Calculations on the aluminum–molybdenum complex (AlIn–MoIn) in bixbyite indium oxide (Ia-3) (charge +2, spin 1/2, on the In site with 6 O at a mean 2.18 Å and the In site with 6 O at a mean 2.19 Å, about C1 symmetry, nucleus: In with 6 O at 2.15 to 2.42 Å, 3.43 Å from the atom with the most spin) with PBEsol on HSE06 geometries (remark: rough, as it's sensitive to the k-mesh; the isotropic part lacks core polarization) yield an A_iso(¹¹⁵In) of 38.5 MHz and an axial component of the ¹¹⁵In hyperfine tensor, (A∥ − a_iso)/2 of 0.73 MHz. Calculations on the magnesium–phosphorus complex (MgIn–PIn) in zinc-blende indium phosphide (F-43m) (charge 0, spin 1/2, about C1 symmetry, nucleus: In with 4 P at 2.54 to 2.61 Å, 6.43 Å from the atom with the most spin) with r²SCAN on HSE06 geometries (remark: the isotropic part lacks core polarization; in a test radical the isotropic part was over 25% off the all-electron value) yield an A_iso(¹¹⁵In) of 128 MHz and an axial component of the ¹¹⁵In hyperfine tensor, (A∥ − a_iso)/2 of 5.76 MHz. With PBEsol on HSE06 geometries, we obtain for Mg on Zn's site next to W on In's site in InGaZnO4 (P2/m) (Ga and Zn ordered in rows, charge +1, spin 1, on the In site with 6 O at a mean 2.19 Å, about C1 symmetry, nucleus: In with 6 O at 2.15 to 2.23 Å, 3.32 Å from the atom with the most spin) (remark: sensitive to the k-mesh; the isotropic part lacks core polarization) an A_iso(¹¹⁵In) of 432 MHz and an axial component of the ¹¹⁵In hyperfine tensor, (A∥ − a_iso)/2 of 2.68 MHz.